At the RPBE//r2SCAN+rVV10 level, the etch step Cl2(g) → Cl (held as an anion, near the surface but with no covalent bond to it) + Cl (on the site's own Si and its neighbour Si), with the surface's Si-Si (the named bond) parted (the first reaction of Cl2 near the Si-Si dimer bond of (*Ge)(*Si)(*SiCl)SiCl; Ge in place of one of the site's Si neighbours) on Si(100)-(2×1):Cl with one Cl on each dimer atom (1.18 nm² cell) (remark: not checked against measurements) shows an adsorption energy before reaction (negative if bound) of 0.11 eV and a reaction energy (from the separated reactants to the product) of 0.82 eV.
At the r2SCAN+rVV10 level, the etch step (*O)2(*S)SiF + HCl(g) → (*O)2SiClF + *SH (HCl breaking the Si-S back bond; S in place of one of the site's O neighbours) on hydroxylated α-cristobalite SiO₂(101) (4.9 OH/nm², single silanols) (1.63 nm² cell) (remark: not checked against measurements) shows an adsorption energy before reaction (negative if bound) of -0.31 eV and a reaction energy (from the separated reactants to the product) of 0.58 eV.